r2SCAN+rVV10 gives HfSiTe (space group P4/nmm) a flat-surface absorptance averaged over the solar spectrum of 57 %, a −ε_1/ε_2 at 633 nm of 0.00, a reflectance R at λ = 633 nm of 36 %, a visible light transmission (VLT) at 10 nm film thickness of 40 % and a polarization-dependent reflectance difference (633 nm) of 1 points. GGA-PBEsol predicts that Li₂CaSiO₄ (space group Cm) has a calculated band gap of 5.11 eV. an optimally tuned hybrid (PBE-based) gives cotunnite-type SnCl₂ a tuned SR EXX fraction of 34.5 % and a spatial spread of the Wannier orbital on which the hybrid functional is tuned of 1.85 Å². HSE gives La3ScO6 (space group P21/c) a magnetic moment of 0.00 Bohr magnetons per atom. r²SCAN gives Mo4Ni3Al5B4 (space group Pmm2) a bulk modulus of 211 GPa. r²SCAN gives RbInSi₂S₆ (space group I4/mcm) a V/N of 29.7 Å³ per atom. a learned potential, harmonic, on a structure that the potential relaxed and DFT didn't gives SrMo₂N₂ (space group R3̄m) (element: Mo) a lowest zone-center optical phonon frequency (MLIP, imaginary shown as negative) of 63 cm-1, a highest Γ-point phonon frequency without LO-TO splitting (machine-learning potential) of 574 cm-1, a lowest cell-doubling zone-boundary phonon frequency (MLIP, imaginary modes shown as negative) of 24 cm-1, a MLIP minimum phonon frequency ω_min (negative if imaginary, otherwise 0) of 0 cm-1, a maximum phonon frequency (machine-learning potential) of 574 cm-1 and a first moment of the normalised phonon DOS from a machine-learned potential of 290 cm-1. r2SCAN+rVV10 predicts that foordite (SnNb₂O₆) has a magnetic moment of 0.00 Bohr magnetons per atom. r2SCAN+rVV10 gives CsSrI₃ (space group R3̄) a shear modulus of elasticity of 3.1 GPa and a Young modulus of 8.2 GPa. r²SCAN gives tetragonal TaNi₃ a calculated band gap of 0.00 eV. Boltzmann transport at a constant relaxation time (r2SCAN's bands fitted to HSE06's, with spin-orbit coupling) predicts that Cu₃SbS₄ (space group P4̄3m) (temperature: 300, bands: hse06, doping: 19) has a p-type Seebeck coefficient S (10¹⁹ cm⁻³, 300 K, CRTA) of 439 uV/K, a conductivity effective mass m*_c for 10¹⁹ cm⁻³ p-type doping at room temperature of 1.66 m_e, a complexity factor at room temperature under 10¹⁹ cm⁻³ hole doping of 2.5, a (S²σ)_max for hole doping (CRTA, τ = 10 fs, T = 300 K) of 20.5 μW/(cm K²), a (S²σ)_max for hole doping along the highest-PF axis (CRTA, τ = 10 fs, T = 300 K) of 20.5 μW/(cm K²) and a peak σS² along the most favourable axis relative to σS² along the least favourable axis at equal p-type doping (300 K) of 1.0. r²SCAN gives layered perovskite BaHoCo₂O₅ (space group P4/mmm) a V/N of 12.4 Å³ per atom. r²SCAN predicts that HoCuAl₂ (space group Cmcm) has an electrical resistivity due to phonon scattering at room temperature in the direction of highest conductivity, calculated with r²SCAN of 24.51 micro-ohm cm, a r2SCAN electrical resistivity anisotropy ratio (max/min) of 1.82, a Ziman resistivity ρ_e-ph at T = 77 K (r²SCAN) of 5.00 micro-ohm cm, a phonon-limited (1/ρ)(dρ/dT) at room temperature from r2SCAN of 0.366 % per K, a Drude relaxation time at room temperature (r2SCAN) of 15.2 fs and a r2SCAN plasma frequency of 3.20 eV. linear response in r2SCAN predicts that Y2Sc4TlPbC2 (space group I4/mmm) has a r2SCAN electron-phonon coupling strength of 0.14. r2SCAN+rVV10 gives TlAuBr4 (space group I4/mcm) a calculated band gap of 0.61 eV. r2SCAN+rVV10 predicts that RaSeCl6 (space group R-3m) has a magnetic moment of 0.00 Bohr magnetons per atom.